First-principles data

At the PET-OMat-S+D3(BJ) (machine-learned potential) level, InGa3TeSe3 in P3m1 (+3% uniaxial strain along [11-20]) shows a strain energy E_s of 4.257 meV per atom and a uniaxial stress σ (positive in tension) of 1.681 GPa.
According to PBEsol, YSc4N5 in R-3m (+1.6% biaxial strain in the (10-10) plane) has a strain energy E_s of 7.946 meV per atom and a direction-averaged in-plane stress σ_ip (positive for tension) of 6.880 GPa.
According to PBEsol, antifluorite K2Se (under biaxial strain of +1.5% in the (001) plane) has a strain energy E_s of 1.659 meV per atom and a direction-averaged in-plane stress σ_ip (positive for tension) of 0.498 GPa.
At the GFN1-xTB (tight binding) level, Co4Ni4Si3Ge in Pm (-1% uniaxial strain along [010]) shows a strain energy E_s of 0.195 meV per atom and a uniaxial stress σ (positive in tension) of -0.672 GPa.